First-principles data

| Formula | Symmetry | System | Functional | Remark | Result |
|---|---|---|---|---|---|
| Mo12Rh3Pb | Fm-3 | - | MACE-MPA-0 (machine-learned potential) | - | shear modulus (VRH average) 80.31 GPa; VRH Young's modulus 216.1 GPa; largest normal-mode wavenumber at the simulation cell's Brillouin-zone center 193.5 cm^-1; alloy formation enthalpy from the Pm-3n parent compounds Mo3Rh and Mo3Pb -7.349 meV atom⁻¹; VRH Poisson's ratio 0.345; longitudinal sound speed in the polycrystalline material 5.602 km/s |
| orthorhombic Mg2Ti3In | Amm2 | - | DFT-r2SCAN | - | density of states within about 0.4 eV of the Fermi energy 0.957 states/eV per atom; alloy formation enthalpy from the Amm2 parent compounds Ti5In and Mg5In 136.7 meV atom⁻¹ |
| θ-TaN | P-6m2 | sodium-on-tantalum substitution (Na_Ta), 1 out of 18 | DFT-PBEsol | - | substitution energy E_sub 3.99 eV |
| GdFeO3-type YTiO3 | - | magnesium-on-yttrium substitution (Mg_Y), 1 out of 8 | DFT-r2SCAN | - | net spin magnetization integrated over the cell 7 μB; largest atomic spin magnetic moment 0.668 μB |
| trigonal SnGe12Si3 | P3m1 | neutral germanium monovacancy (V_Ge) (site 11 of 12), 64-site supercell, all Δμ = 0 relative to the elemental phases | optB86b-vdW | doubtful: it includes the strain energy of another functional's geometry | formation energy E_f 1.75 eV |
| MoVS3Se | - | sheet | DFT-r2SCAN | doubtful | workfunction 6.06 eV |
| tetragonal Fe8Zn | I4/mmm | (110) surface, 11.9-Å-thick slab | DFT-HSE06 | - | density of states within about 0.2 eV of the Fermi energy 0.422 states/eV per atom; spin polarisation of the electronic states near the Fermi level -35.50 %; largest atomic spin magnetic moment 3.219 μB |
| cubic CoPt3 | Pm-3m | titanium-on-cobalt substitution (Ti_Co), Ti doping level: 11.1% | DFT-PBEsol | - | lattice constant a 3.839 Å; average nearest-neighbor distance at the 12-coordinate dopant site 2.720 Å; volume change per atom 0.664 % |
| tetragonal Ca2PdNi3As4 | P-4m2 | - | r2SCAN+SOC | - | density of states within about 0.4 eV of the Fermi energy 0.541 states/eV per atom |
| delta′-Ti2N | - | rhodium-on-titanium substitution (Rh_Ti), 1 out of 20 | DFT-PBEsol | - | density of states within about 0.4 eV of the Fermi energy 0.572 states/eV per atom |
| tetragonal Hf4RhCu | P4/mmm | (101) surface, 12.2-Å-thick slab | DFT-HSE06 | doubtful: it includes the strain energy of another functional's geometry | surface energy per unit area 2.27 J/m² |
| Mg2NbIn | P4/mmm | Zn substituting for In, 1 in 8 | r2SCAN+SOC | - | density of states within about 0.4 eV of the Fermi energy 0.375 states/eV per atom |